{"compound": "SrSnTeO6", "space_group": "P312", "method": "HISS+SOC", "remark": "doubtful", "hole mass (harmonic mean over directions) [m_e]": 5.183}
{"compound": "triclinic ZnGa2SeTe3", "space_group": "P1", "method": "HSE", "hole mass (harmonic mean over directions) [m_e]": 0.275}
{"compound": "monoclinic PbGe3O8", "space_group": "P2", "method": "r²SCAN", "remark": "doubtful", "hole mass (harmonic mean over directions) [m_e]": 2.429}
{"compound": "Co3RhAs4P4", "space_group": "P1", "method": "GGA-PBEsol", "remark": "doubtful", "hole mass (harmonic mean over directions) [m_e]": 0.293}